formula & case & method & remark & result \\
\hline
clausthalite (lead(II) selenide) & N(Se) & r²SCAN+rVV10 & - & Bader charge of the N atom in charge state -1 -1.38 e \\
clean GaAs(110) & neutral N atom on As's site, 1.35 nm² cell & r²SCAN+rVV10 & - & q(N) from Bader partitioning, first atomic layer -1.53 e; QTAIM charge of the N atom in the second atomic layer -1.53 e; Bader charge of the N atom in the third atomic layer -1.51 e; q(N), Bader, 4th atomic layer -1.51 e; net Bader charge on the N atom in the sixth atomic layer -1.51 e \\
interstitial N in a stack of amorphous HfO2 and amorphous SiO2 between TiN(001) electrodes with 1.7 more O per nm² & in the electrode's outer plane at interface 2 (with the amorphous SiO2), 8.6×10¹³ per cm² & PBEsol & one site in one model & net Bader charge of the N atom -1.12 e \\